{"compound": "Zr5Al3C", "space_group": "#193", "system": "(10-10) slab", "method": "r²SCAN", "surface energy per unit area [J/m^2]": 1.70}
{"compound": "K2SiN2", "space_group": "#72", "system": "(110) slab", "method": "r²SCAN", "vacuum work function [eV]": 1.63}
{"compound": "SmMoO4Cl", "space_group": "C2/m", "method": "HSE", "remark": "4f levels left out", "computed smallest direct gap [eV]": 4.42, "computed fundamental gap including spin–orbit effects [eV]": 4.04}
{"compound": "LiGaSnSe4", "space_group": "I-4", "system": "(100) surface", "method": "r2SCAN+rVV10", "surface energy per unit area [J/m^2]": 0.61}
{"compound": "HfTa2N", "space_group": "#129", "system": "Sr in dilute solid solution", "method": "r²SCAN", "dilute heat of solution of Sr [eV]": 2.09, "Sr solution enthalpy at saturation [eV]": 2.09, "volume change per Sr solute atom [Å³]": 9.1}
{"compound": "Ti2NbGa", "space_group": "#63", "system": "(010) slab", "method": "r²SCAN", "vacuum work function [eV]": 4.53}
{"compound": "Cu16Zn8Sn7RuS32", "space_group": "#8", "method": "r2SCANh", "computed energy band gap [eV]": 1.25}
{"compound": "LiTmCu4", "space_group": "#216", "system": "(110) slab", "method": "r²SCAN", "remark": "on (110), O next to Li and Tm, H to Cu and Tm", "activation barrier E_a for H2O(ads) dissociation calculated with the r2SCAN functional [eV]": 0.18, "H2O dissociation TS energy (r2SCAN) [eV]": -0.822}